DFT results

We ran r2SCAN+rVV10 on AcOI (P4/nmm, tetragonal) and found that its cell volume per atom is 27.8 Å^3/atom. We ran RPBE on the (110) surface of AcNi2Ga3 (Cmcm) and found that its RPBE adsorption energy of C is 2.38 eV. When Mg4B6O13 (I-43m, cubic) is calculated with r2SCAN meta-GGA, the enthalpy of formation is -2.78 eV/atom. When NaW4P5 (P63/mmc, hexagonal) (without spin polarization) is calculated with DFT (PBE), the enthalpy of formation is -0.44 eV/atom. We ran DFT (PBE) on the (10-12) surface of NiAs-type NbS (P63/mmc) and found that its WF is 3.75 eV. We ran VASP (PBEsol with hybrid band edges) on magnesium-doped GaAs containing 20 mol% GaP, with a dopant concentration of 10^19.2 cm⁻³, after growth in 10^−1.5 bar of hydrogen at 1000 °C and anion share 0.8 followed by annealing at 375 °C and found that its μ − μ_sat is 0.0247 eV. We ran DD-r2SCANH on SiS2 (Pmna, orthorhombic) and found that its calculated bandgap is 4.76 eV. When LuTaO4 (I41/a) is calculated with r2SCAN, of the electrons alone, at long wavelengths, the n is 2.090 and the birefringence δ is 0.059. When ScOF (Pbca) is calculated with r2SCAN+rVV10, the mass per unit volume is 3.90 g cm⁻³ and the cohesive energy is 6.78 eV/atom. We ran r2SCAN meta-GGA on CaLaNiCu3 (Cm, monoclinic) and found that its cell volume per atom is 18.6 Å^3/atom. We ran r2SCAN+rVV10 on Be3Ga7AlI16 (P1) and found that its electron effective mass m* is 0.63 m_e. When ordered Ga0.9375Al0.0625O2H (Pm, monoclinic) is calculated with r2SCAN meta-GGA, the net magnetic moment μ is 0.00 μ_B/atom.